Within rev-vdW-DF2, Ru(CO)5 adsorbed on Ru(0001) precovered with 10.1 O per nm² (1.59 nm² cell) (remark: an adsorbed state may be short-lived) is found to have a nearest-neighbour distance from adsorbate Ru to surface Ru of 2.67 angstrom, a minimum adsorbate–surface C–Ru distance of 1.92 angstrom, a longest Ru-C bond length in the adsorbate of 2.48 angstrom and a longest C-O bond length in the adsorbate of 1.17 angstrom.
The reaction O-SiMe2Cl* + H2O → O-SiMe2(OH)* + HCl (co-reactant's ligand exchange; following O-H* + SiMe2Cl2 → O-SiMe2Cl* + HCl; the grafted Si is bonded to one O of the surface) on a-SiO₂ surface with an areal OH density of 4.1 × 10¹⁴ cm⁻² (lateral cell size 1.45 nm²) was studied in HSE06-D3(BJ)//r2SCAN+rVV10 with a CCSD(T) cluster correction (remark: r2SCAN+rVV10 missed its lab check on barriers; one patch of a glass that a learned potential made), where its ΔE‡ relative to the adsorbed reactants equals 1.02 eV, its energy of the activated complex with the isolated reactants taken as zero equals 0.56 eV and its E(TS) − E(adsorbed products) equals 0.98 eV.
Within harmonic transition-state theory on RPBE//rev-vdW-DF2, the surface step RhHF₅* + H* → RhF₅* + H₂* on the (111) face of rhodium (remark: the path's real top is probably higher; probably too high; only an estimate, as no saddle converged) is found to have a log10 of the forward rate constant in s⁻¹ at 200 °C, per site at unit coverages of 13.0, a log10 of the forward rate constant in s⁻¹ at 300 °C, per site at unit coverages of 13.1, a log10 of the forward rate constant in s⁻¹ at 400 °C, per site at unit coverages of 13.1 and a log10 of the backward rate constant in site⁻¹ s⁻¹ at 300 °C and unit coverages of 8.8.
The reaction O-AlEt2* + H2O → O-AlEt(OH)* + C2H6 (co-reactant's ligand exchange; following O-H* + AlEt3 → O-AlEt2* + C2H6; the grafted Al is bonded to one O and one OH of the surface) on hydroxylated hexagonal La₂O₃(0001) (10.0 OH nm⁻²) (lateral cell area of 1.20 nm²) was studied in ωB97M-V//r2SCAN+rVV10 (remark: r2SCAN+rVV10 missed its lab check on barriers; a higher saddle may lie on the way; the barrier may be largely the molecule's release from another site; the saddle covers only a later part of the step), where its activation energy with respect to the adsorbed reactant equals 1.14 eV and its ΔE‡ measured from the infinitely separated reactants equals 0.40 eV.
Within r2SCAN, the N-Al pair (N_O–Al_Y) in cubic yttrium oxide (charge +4, C1 symmetry, local vibrational mode: the highest of 6) (remark: its lab check passed, but had no case like this) is found to have an isotopic shift in harmonic frequency on replacing the defect's ¹⁴N with ¹⁵N of -24.5 cm⁻¹ and a harmonic wavenumber shift Δν for ¹⁸O-for-¹⁶O substitution at one oxygen atom 1.33 Å from the defect's nitrogen of -18.3 cm⁻¹.
Within r2SCAN+rVV10, the reaction Al-O + NH3 → Al-NH2 + H-O of one molecule with one Al-O bond in a-Al₂SiO₅ (lowest of all such bonds tested) (remark: barely checked against measurements; a learned potential made the glass; probably about 0.2 eV too low, to judge by coupled cluster on molecules; the search is unsure in glasses with a metal; the attacked bond doesn't fully break) is found to have a relative TS energy ΔE_TS (w.r.t. the gas-phase reactant and guest-free glass) of -0.39 eV.
An I interstitial defect (Iᵢ) in TiSi₂ (titanium disilicide) in No. 63 (lowest-energy site, I kicks out Si and occupies its site, I coordinated by 6 Ti and 9 Si, host Si displaced off-lattice, I referenced to gas-phase I2) was studied in r2SCAN (remark: not checked against measurements; the lowest interstitial has a host atom off its site, which may take a high barrier to reach; the small cell strains the interstitial, raising its energy), where its energy of solution ΔE_sol (ZPE not included) equals 8.73 eV and its ZPE-corrected solution energy equals 8.75 eV.
Within PBEsol on r2SCAN geometries, Fe hopping between interstitial positions in MoP (molybdenum phosphide) in No. 187 (remark: not checked against measurements) is found to have an energy barrier for migration parallel to [001] of 1.69 eV, a migration barrier in all three dimensions of 3.09 eV and a formation energy of the highest transition state for Fe migration, referenced to bulk Fe of 4.66 eV.
Within ωB97M-V/SMD//B3LYP-D4 with no outer waters, the aqueous half-reaction [Sn(C2O4)(OH)3(H2O)]⁻ + 2 H⁺ + 2 e⁻ ⇌ [Sn(C2O4)(OH)]⁻ + 3 H2O (ligand, in any protonation state: oxalate) (remark: this method missed its lab check; the method's mean absolute error on like measurements is 0.49 V) is found to have an E⁰ vs. standard hydrogen electrode of 0.30 V.
A C atom (in CH2O; bonded to 2 H and O, and to Pt of the surface) of the adsorbed product of the step OMe* → H2C=O* + H* (earlier: OMe is adsorbed alone) on clean Pt(111) (surface concentration Γ = 0.94 nm⁻²) was studied in r2SCAN on r2SCAN+rVV10 geometries (remark: the program warned about the relaxation's electronic state; the product may have lower forms), where its ground-state q_Bader(C) equals 0.45 e, its final-state partial charge on C from Bader analysis, including the charge of the core hole equals -0.48 e and its gain in QTAIM electron population of the adsorbate due to the core hole (exaggerates the charge transfer) equals 0.87.
The reaction Sn-O + NH3 → Sn-NH2 + H-O of one molecule with one Sn-O bond in amorphous SnO2 (at one 2.12 Å bond picked as typical, with the attacked Sn bonded to 6 O, and the leaving O to 4 Sn at angles of 95°, 100° and 117° to the bond, with the molecule beside it, before it reacts) was studied in r2SCAN+rVV10 (remark: a learned potential made the glass; other bonds change too), where its internuclear distance r between the attacked tin and the leaving oxygen equals 2.06 angstrom, its distance between the attacked Sn and the N of the molecule equals 3.12 angstrom, its separation between the incoming molecule's N and the transferred H equals 1.05 angstrom and its distance between the leaving O and the transferred H equals 2.57 angstrom.
Within harmonic transition-state theory on r2SCAN+rVV10//rev-vdW-DF2, the reaction Al(N(CH₃)₂)(Cp)* → Al(N(CH₃)₂)* + (Cp)* on Al-terminated NiAl(100) (remark: the same calculation in rev-vdW-DF2 missed its lab check on barriers; the saddle is mainly another motion than the bond's breaking) is found to have a log10 of the backward rate constant in site⁻¹ s⁻¹ at 300 °C and unit coverages of -0.6.